DFT results

| Formula | Symmetry | Theory | Result |
|---|---|---|---|
| LaYGe3 | C2221, #20 | r²SCAN | minimum plasma energy ħω_p over all directions 0.94 eV; intraband plasma frequency maximised over crystal directions 1.41 eV; root mean square Fermi velocity 2.34 10⁵ m/s; product of bulk resistivity and electron mean free path 95.0 10⁻¹⁶ Ω m²; resistivity times electron mean free path along the axis where the product is smallest 65.8 10⁻¹⁶ Ω m²; ρ × λ (worst-case axis) 138.1 10⁻¹⁶ Ω m² |
| Sc2FeRh5B2 | P4/mbm, #127 | r²SCAN | minimum plasma energy ħω_p over all directions 1.80 eV; intraband plasma frequency maximised over crystal directions 3.62 eV; root mean square Fermi velocity 3.40 10⁵ m/s; product of bulk resistivity and electron mean free path 30.2 10⁻¹⁶ Ω m²; resistivity times electron mean free path along the axis where the product is smallest 16.0 10⁻¹⁶ Ω m²; ρ × λ (worst-case axis) 54.1 10⁻¹⁶ Ω m² |
| Hg9Te | P21, #4 | r²SCAN | minimum plasma energy ħω_p over all directions 1.40 eV; intraband plasma frequency maximised over crystal directions 3.05 eV; root mean square Fermi velocity 6.32 10⁵ m/s; product of bulk resistivity and electron mean free path 63.2 10⁻¹⁶ Ω m²; resistivity times electron mean free path along the axis where the product is smallest 42.4 10⁻¹⁶ Ω m²; ρ × λ (worst-case axis) 136.0 10⁻¹⁶ Ω m² |
| Na3Zn2Bi3 | Cmcm, #63 | r²SCAN+rVV10 | minimum plasma energy ħω_p over all directions 0.82 eV; intraband plasma frequency maximised over crystal directions 1.29 eV; root mean square Fermi velocity 3.85 10⁵ m/s; product of bulk resistivity and electron mean free path 172.4 10⁻¹⁶ Ω m²; resistivity times electron mean free path along the axis where the product is smallest 128.3 10⁻¹⁶ Ω m²; ρ × λ (worst-case axis) 259.2 10⁻¹⁶ Ω m² |
| Cs3PdPb5Te | P21/m, #11 | r²SCAN+rVV10 | minimum plasma energy ħω_p over all directions 0.09 eV; intraband plasma frequency maximised over crystal directions 3.07 eV; root mean square Fermi velocity 4.87 10⁵ m/s; product of bulk resistivity and electron mean free path 109.3 10⁻¹⁶ Ω m²; resistivity times electron mean free path along the axis where the product is smallest 39.4 10⁻¹⁶ Ω m²; current spin polarisation (positive for majority spin) 0.0 % |
| VCoGa8 | Pm-3m, #221 | r²SCAN | minimum plasma energy ħω_p over all directions 4.06 eV; intraband plasma frequency maximised over crystal directions 4.06 eV; root mean square Fermi velocity 7.01 10⁵ m/s; product of bulk resistivity and electron mean free path 21.1 10⁻¹⁶ Ω m²; resistivity times electron mean free path along the axis where the product is smallest 21.1 10⁻¹⁶ Ω m²; ρ × λ (worst-case axis) 21.1 10⁻¹⁶ Ω m² |
| Ta2S3 | P-31m, #162 | r²SCAN+rVV10 | minimum plasma energy ħω_p over all directions 1.47 eV; intraband plasma frequency maximised over crystal directions 2.72 eV; root mean square Fermi velocity 4.00 10⁵ m/s; product of bulk resistivity and electron mean free path 35.5 10⁻¹⁶ Ω m²; resistivity times electron mean free path along the axis where the product is smallest 27.0 10⁻¹⁶ Ω m²; ρ × λ (worst-case axis) 94.8 10⁻¹⁶ Ω m² |
| CoRh | Pm-3m, #221 | r²SCAN | minimum plasma energy ħω_p over all directions 6.94 eV; intraband plasma frequency maximised over crystal directions 6.94 eV; root mean square Fermi velocity 6.21 10⁵ m/s; product of bulk resistivity and electron mean free path 7.2 10⁻¹⁶ Ω m²; resistivity times electron mean free path along the axis where the product is smallest 7.2 10⁻¹⁶ Ω m²; ρ × λ (worst-case axis) 7.2 10⁻¹⁶ Ω m² |
| Sc4Ta3N5 | P-3m1, #164 | r²SCAN | minimum plasma energy ħω_p over all directions 1.76 eV; intraband plasma frequency maximised over crystal directions 3.12 eV; root mean square Fermi velocity 4.21 10⁵ m/s; product of bulk resistivity and electron mean free path 29.5 10⁻¹⁶ Ω m²; resistivity times electron mean free path along the axis where the product is smallest 22.7 10⁻¹⁶ Ω m²; ρ × λ (worst-case axis) 73.2 10⁻¹⁶ Ω m² |
| Ta6C3S | R-3m | r²SCAN+rVV10 | minimum plasma energy ħω_p over all directions 1.29 eV; intraband plasma frequency maximised over crystal directions 2.57 eV; root mean square Fermi velocity 3.06 10⁵ m/s; product of bulk resistivity and electron mean free path 34.0 10⁻¹⁶ Ω m²; resistivity times electron mean free path along the axis where the product is smallest 26.1 10⁻¹⁶ Ω m²; ρ × λ (worst-case axis) 87.6 10⁻¹⁶ Ω m² |
| Y3Pt4Si4 | Immm, #71 | r²SCAN | minimum plasma energy ħω_p over all directions 3.16 eV; intraband plasma frequency maximised over crystal directions 4.11 eV; root mean square Fermi velocity 4.07 10⁵ m/s; product of bulk resistivity and electron mean free path 15.5 10⁻¹⁶ Ω m²; resistivity times electron mean free path along the axis where the product is smallest 12.4 10⁻¹⁶ Ω m²; ρ × λ (worst-case axis) 24.3 10⁻¹⁶ Ω m² |